formula  symmetry  case  method  electron work function [eV]
(11-20)-oriented Ni2AuInBi surface  No. 156  4.4 Å thick film  DFT (PBEsol)  4.51